Q: What does PBEsol give for Zn7Se6Te (R3m)?
A: The elastic constant C13 is 36.85 GPa, the elastic constant C33 is 113.9 GPa, the elastic constant C44 is 24.24 GPa, the Poisson's ratio (Hill average) is 0.304, the longitudinal speed of sound in a polycrystal is 4.280 km/s and the transverse speed of sound in a polycrystal is 2.269 km/s.

Q: What does PBEsol give for barium indium phosphide (BaInP) (P3m1, No. 156)?
A: The elastic constant C13 is 27.93 GPa, the elastic constant C33 is 50.49 GPa, the elastic constant C44 is 29.80 GPa, the Poisson's ratio (Hill average) is 0.258, the longitudinal speed of sound in a polycrystal is 3.606 km/s and the transverse speed of sound in a polycrystal is 2.059 km/s.